{"formula": "w-AlN", "case": "Y–Mg defect pair (Y_Al–Mg_Al), charge 0, spin 1/2, about Cs symmetry, nucleus: Al with 4 N at 1.87 to 1.90 Å, 4.52 Å from the atom with the most spin, mean of 2 alike", "xc": "HSE06", "remark": "the isotropic part lacks core polarization", "isotropic component of the aluminum-27 hyperfine interaction [MHz]": 1.20, "²⁷Al anisotropic hyperfine constant b (A∥ = a + 2b) [MHz]": 1.33}
{"formula": "corundum (Al2O3)", "case": "Nb at the Al position (Nb_Al), charge -1, spin 3/2, about C3 symmetry, nucleus: Al with 6 O at 1.84 to 2.01 Å, 3.52 Å from the atom with the most spin, mean of 3 alike", "xc": "r2SCAN on HSE06 geometries", "remark": "the isotropic part lacks core polarization", "isotropic component of the aluminum-27 hyperfine interaction [MHz]": 7.52, "²⁷Al anisotropic hyperfine constant b (A∥ = a + 2b) [MHz]": 0.67}